Simulation summary

K$_2$Sc$_2$Sb$_2$S in I4/mmm by r²SCAN+rVV10 => imaginary part of the dielectric constant due to interband transitions at 3 eV 8.1, imaginary part of the dielectric constant due to interband transitions at 5 eV 3.7
AgZnAl$_2$ in P2/m by r2SCAN => imaginary part of the dielectric constant due to interband transitions at 3 eV 12, imaginary part of the dielectric constant due to interband transitions at 5 eV 2.6
Ni2SbSe3 in R-3m by r²SCAN+rVV10 => imaginary part of the dielectric constant due to interband transitions at 0.5 eV 79, imaginary part of the dielectric constant due to interband transitions at 0.75 eV 54, imaginary part of the dielectric constant due to interband transitions at 1 eV 33, imaginary part of the dielectric constant due to interband transitions at 1.25 eV 31, imaginary part of the dielectric constant due to interband transitions at 1.5 eV 27, imaginary part of the dielectric constant due to interband transitions at 2 eV 17
Rh$_5$Al$_2$As in Pbam by r2SCAN => imaginary part of the dielectric constant due to interband transitions at 0.5 eV 59, imaginary part of the dielectric constant due to interband transitions at 0.75 eV 38, imaginary part of the dielectric constant due to interband transitions at 1 eV 31, imaginary part of the dielectric constant due to interband transitions at 1.25 eV 32, imaginary part of the dielectric constant due to interband transitions at 1.5 eV 29, imaginary part of the dielectric constant due to interband transitions at 2 eV 29
ZrVPt$_6$ in P4/mmm by r2SCAN => imaginary part of the dielectric constant due to interband transitions at 0.5 eV 35, imaginary part of the dielectric constant due to interband transitions at 0.75 eV 35, imaginary part of the dielectric constant due to interband transitions at 1 eV 31, imaginary part of the dielectric constant due to interband transitions at 1.25 eV 27, imaginary part of the dielectric constant due to interband transitions at 1.5 eV 32, imaginary part of the dielectric constant due to interband transitions at 2 eV 37
NbMnPt$_6$ in P4/mmm by r2SCAN => imaginary part of the dielectric constant due to interband transitions at 0.5 eV 24, imaginary part of the dielectric constant due to interband transitions at 0.75 eV 37, imaginary part of the dielectric constant due to interband transitions at 1 eV 48, imaginary part of the dielectric constant due to interband transitions at 1.25 eV 45, imaginary part of the dielectric constant due to interband transitions at 1.5 eV 37, imaginary part of the dielectric constant due to interband transitions at 2 eV 40
TaNi$_2$Pt in I$\bar{4}$m2 by r2SCAN => imaginary part of the dielectric constant due to interband transitions at 3 eV 27, imaginary part of the dielectric constant due to interband transitions at 5 eV 9.0
LaPd$_4$Te$_2$ in P4$_2$/mnm by r2SCAN => imaginary part of the dielectric constant due to interband transitions at 3 eV 12, imaginary part of the dielectric constant due to interband transitions at 5 eV 6.1